{"formula": "InGaMgO4", "sg": "R3m", "case": "neutral magnesium-site vacancy, 28-atom supercell, referenced to the pure elements", "xc": "DFT-PBEsol", "formation enthalpy [eV]": 9.18}
{"formula": "HfTiSe4", "sg": "P-3m1", "case": "neutral hafnium-site vacancy, 24-atom supercell, referenced to the pure elements", "xc": "SevenNet-l3i5 (machine-learned potential)", "remark": "doubtful: it includes the strain energy of another functional's geometry", "formation enthalpy [eV]": 6.62}
{"formula": "HfZrC2", "sg": "Pmmn", "case": "neutral zirconium-site vacancy, 32-atom supercell, referenced to the pure elements", "xc": "DFT-PBE", "remark": "doubtful: it includes the strain energy of another functional's geometry", "formation enthalpy [eV]": 8.79}
{"formula": "GeSi7", "sg": "R3", "case": "neutral antisite silicon on the germanium sublattice, Si-rich environment, 32 atoms per supercell", "xc": "optB88-vdW", "remark": "doubtful: it includes the strain energy of another functional's geometry", "formation enthalpy [eV]": 1.34}
{"formula": "PtAu", "sg": "R-3m", "case": "neutral antisite gold on the platinum sublattice, Au-rich environment, 32 atoms per supercell", "xc": "DFT-PBEsol", "formation enthalpy [eV]": 0.09}
{"formula": "Ba2SrTi3O9", "sg": "Pm", "case": "neutral Ba vacancy (site 1 of 2), 30-atom cell, from the pure elements", "xc": "SevenNet-l3i5 (machine-learned potential)", "formation enthalpy [eV]": 8.35}
{"formula": "GaAlPAs", "sg": "Pmm2", "case": "neutral antisite arsenic on the phosphorus sublattice, 32-atom supercell, referenced to the pure elements", "xc": "DFT-PBEsol", "formation enthalpy [eV]": 0.23}
{"formula": "Nb2MoReS8", "sg": "Pmm2", "case": "neutral niobium-site vacancy (site 2 of 2), 24-atom supercell, referenced to the pure elements", "xc": "MACE-MPA-0 (machine-learned potential)", "remark": "doubtful: it includes the strain energy of another functional's geometry", "formation enthalpy [eV]": 5.26}
{"formula": "Ca3In2As4", "sg": "Pnnm", "case": "neutral antisite indium on the arsenic sublattice (6-fold site), 36-atom supercell, referenced to the pure elements", "xc": "optB88-vdW", "remark": "doubtful: it includes the strain energy of another functional's geometry", "formation enthalpy [eV]": 2.42}
{"formula": "InGa5N6", "sg": "R3", "case": "neutral nitrogen-site vacancy (site 3 of 4), 24-atom supercell, referenced to the pure elements", "xc": "SCAN", "remark": "doubtful: it includes the strain energy of another functional's geometry", "formation enthalpy [eV]": 3.30}
{"formula": "Bi2Te3", "case": "neutral bismuth-site vacancy in a sheet, Bi-rich environment, 35 atoms per supercell", "xc": "DFT-PBEsol", "formation enthalpy [eV]": 2.86}
{"formula": "SiGe", "sg": "P3m1", "case": "neutral hydrogen in an interstitial position, Ge-rich environment, 32 atoms per supercell", "xc": "MACE-MPA-0 (machine-learned potential)", "formation enthalpy [eV]": 1.06}
{"formula": "Sn3Ge4Si5", "sg": "P3m1", "case": "neutral silicon-site vacancy (site 4 of 5), 36-atom supercell, referenced to the pure elements", "xc": "DFT-PBEsol", "formation enthalpy [eV]": 2.79}
{"formula": "Hf5CN4", "sg": "Immm", "case": "neutral Hf vacancy (site 2 of 3), 30-atom cell, from the pure elements", "xc": "DFT-PBE", "remark": "doubtful: it includes the strain energy of another functional's geometry", "formation enthalpy [eV]": 3.58}
{"formula": "ReO3-type WO3", "case": "neutral hydrogen in an interstitial position, W-rich environment, 32 atoms per supercell", "xc": "TPSS", "remark": "doubtful: it includes the strain energy of another functional's geometry", "formation enthalpy [eV]": 2.52}
{"formula": "C49-TiSi2", "case": "neutral hydrogen in an interstitial position, Si-rich environment, 30 atoms per supercell", "xc": "PET-OMAD-S (machine-learned potential)", "formation enthalpy [eV]": 0.76}
{"formula": "BC2As", "sg": "Pmm2", "case": "neutral antisite carbon on the boron sublattice, referenced to the elemental phases, 32 atoms per supercell, biaxial ε_∥ = +1% in (100)", "xc": "DFT-PBEsol", "formation enthalpy [eV]": 2.61}
{"formula": "YRu2Si2", "sg": "I4/mmm", "case": "neutral ruthenium-site vacancy, 25-atom supercell, referenced to the pure elements", "xc": "rev-vdW-DF2", "remark": "doubtful: it includes the strain energy of another functional's geometry", "formation enthalpy [eV]": 2.33}
{"formula": "GaAl2P2As", "sg": "Imm2", "case": "neutral oxygen in an interstitial position, 30-atom supercell, referenced to the pure elements", "xc": "MACE-MPA-0 (machine-learned potential)", "formation enthalpy [eV]": -2.13}
{"formula": "δ3-MoN", "case": "neutral molybdenum-site vacancy (site 1 of 2), Mo-rich environment, 32 atoms per supercell", "xc": "DFT-PBE", "remark": "doubtful: it includes the strain energy of another functional's geometry", "formation enthalpy [eV]": 0.71}
{"formula": "CsTeSeO6", "sg": "Imma", "case": "neutral Cs vacancy, 36-atom cell, from the pure elements", "xc": "DFT-PBE", "formation enthalpy [eV]": 4.46}
{"formula": "WS2", "case": "neutral sulfur-site vacancy in a sheet, W-rich environment, 36 atoms per supercell", "xc": "PET-OMat-S (machine-learned potential)", "formation enthalpy [eV]": 1.75}
{"formula": "CdZn2O3", "sg": "P6_3mc", "case": "neutral oxygen-site vacancy (next to 3 Cd and 1 Zn), 48-atom supercell, referenced to the pure elements", "xc": "DFT-r2SCAN", "formation enthalpy [eV]": 2.29}
{"formula": "bcc Nb", "case": "neutral carbon in an interstitial position, 32-atom supercell, referenced to the pure elements", "xc": "PET-OMat-S (machine-learned potential)", "formation enthalpy [eV]": -0.55}
{"formula": "SnSi3O8", "sg": "Cmmm", "case": "neutral oxygen-site vacancy (next to 1 O, 2 Si and 1 Sn), 24-atom supercell, referenced to the pure elements", "xc": "DFT-PBEsol", "formation enthalpy [eV]": 3.90}
{"formula": "MgCdSn2O6", "sg": "R3", "case": "neutral oxygen interstitial, 40-atom supercell, referenced to the pure elements", "xc": "MACE-MPA-0 (machine-learned potential)", "formation enthalpy [eV]": 1.64}
{"formula": "GaAl5Sb6", "sg": "Pm", "case": "neutral antimony-site vacancy (site 6 of 6), 24-atom supercell, referenced to the pure elements", "xc": "PET-MAD-S 1.6 (machine-learned potential)", "formation enthalpy [eV]": 3.84}
{"formula": "Cu4O3", "sg": "I41/amd", "case": "neutral O vacancy (site 1 of 2), 28-atom cell, Cu-rich", "xc": "DFT-PBE", "formation enthalpy [eV]": 0.81}
{"formula": "TaMoSe4", "sg": "Cm", "case": "neutral selenium-site vacancy (site 2 of 4), 36-atom supercell, referenced to the pure elements", "xc": "DFT-r2SCAN", "remark": "doubtful: it includes the strain energy of another functional's geometry", "formation enthalpy [eV]": 2.75}
{"formula": "HfO2", "sg": "P4_2/nmc", "case": "neutral oxygen-site vacancy, +1% biaxial (001) strain, 24-atom supercell, Hf-rich conditions", "xc": "DFT-PBE", "formation enthalpy [eV]": 0.93}
{"formula": "CuFeSe2", "sg": "P-42m", "case": "neutral antisite copper on the iron sublattice, 32-atom supercell, referenced to the pure elements", "xc": "DFT-PBEsol", "formation enthalpy [eV]": 0.53}
{"formula": "BeZnO2", "sg": "I-42d", "case": "neutral Zn vacancy, 32-atom cell, from the pure elements", "xc": "DFT (LDA)", "remark": "doubtful: it includes the strain energy of another functional's geometry", "formation enthalpy [eV]": 5.54}